Computed values

compound	symmetry	functional	remark	formation energy from the elements [eV atom⁻¹]
Ru2NiAl2	I4mm	MACE-MPA-0 (machine-learned potential)	-	-0.44
HfTiRuCo	P4mm	PET-OMat-S (machine-learned potential)	-	-0.55
monoclinic W-Pt-Ni compound WPt2Ni2	C2/m	r2SCAN	-	-0.21
trigonal Au-Cu-In compound Au4CuIn5	P3m1	PBEsol	-	-0.05
α-CO	P213	RPA@r2SCAN	doubtful: it includes the strain energy of another functional's geometry	-0.60
CrIr2	C2/m	HSE06	-	0.22
orthorhombic copper silver oxide (Cu3AgO4)	Cmmm	PBEsol	-	-0.47
orthorhombic Ba-Zn-Sn compound Ba2ZnSn	Imm2	LDA	doubtful: it includes the strain energy of another functional's geometry	-0.43
K2N2Cl	C2/m	LDA	-	-1.24
ScSiO	R-3m	optB88-vdW	-	-2.30
monoclinic C18H10Br2O2S2	P21/c	rVV10	-	-0.17
Ti5Pt3	P4/mmm	r2SCAN	-	-0.78
orthorhombic Ti-W-Co-Al compound Ti2W2CoAl7	Imm2	MS0	doubtful: it includes the strain energy of another functional's geometry	-0.19
trigonal gold silver antimonide (Au5Ag4Sb)	P3m1	HSE06	doubtful: it includes the strain energy of another functional's geometry	0.11
tetragonal titanium ruthenium nickel germanide (TiRuNi2Ge2)	P4mm	PBEsol	-	-0.39
tetragonal Zr-Cr-Pt compound ZrCrPt6	P4/mmm	BEEF-vdW	doubtful: it includes the strain energy of another functional's geometry	-0.58